Computed values

reduced-density amorphous InGaZnO₄ (ρ = 4.75 g cm⁻³), O atom (bonded to 1 In and 2 Ga; 3.03 Å from the defect) at an O vacancy holding one H (charge -1; as H on metal; the missing O was bonded to 1 In and 2 Ga; nearest metals Ga at 1.6 Å, Ga at 1.8 Å, In at 2.3 Å, Zn at 3.2 Å and Zn at 3.2 Å) by HSE06 on r²SCAN geometries (remark: such values missed their lab check; a learned potential made the glass; metals trap two of the electrons, and in HSE06 such forms are almost never as stable as charge +1) => ¹⁷O quadrupole coupling C_Q (eQV_zz/h) 3.82 MHz